DFT results

formula & space group & system & theory & remark & result \\
\hline
4H-SiC & P6$_{3}$mc & nearest-neighbor Cl$_\text{C}$–N$_\text{C}$ pair, 4H polytype, charge -1, spin 1/2, on the hexagonal site of C and the hexagonal site of C, about C1 symmetry, nucleus: C with 4 Si at 1.84 to 1.90 Å, 1.84 Å from the atom with the most spin & DFT-HSE06 & - & principal ¹³C hyperfine coupling constant of smallest magnitude 26.8 MHz; ¹³C hyperfine tensor eigenvalue with the second-largest absolute value 27.1 MHz; largest-magnitude principal value of the ¹³C hyperfine tensor 32.7 MHz; core contribution to A$_{iso}$(¹³C) -0.21 MHz \\
tetragonal SrTiO3 & I4/mcm & Sc on Ti's site next to Sc on Ti's site, charge 0, atom: Sc with 6 O at 2.02 to 2.09 Å, part of the defect & DFT-r2SCAN & - & ground-state Bader charge of Sc 2.05 e \\
aqueous oxidation of the Si-Si bond of SiH(OH)-SiH2 in the ring SiH(OH)(SiH2)5 (a cluster model of amorphous silicon) by HO2⁻ & - & stepwise oxidative pathway, 1 M etchant, 3 added explicit waters & LC-ωPBE-D3(BJ)/SMD//B3LYP-D4 & this method missed its lab check; the change with temperature is unreliable & log10 k (Eyring, per bond, k in s⁻¹, 80 °C, 1 M etchant) 4.7 \\
α-quartz SiO$_{2}$ & - & F$_\text{i}$ center, M$_{tot}$ = 1 μ_B at q = 0, M$_{tot}$ = 0 μ_B at q = -1 & DFT-r2SCAN & this method missed its lab check & acceptor ionization energy (1-/0) 1.30 eV; E$_{c}$ − ε(1-/0) 5.30 eV \\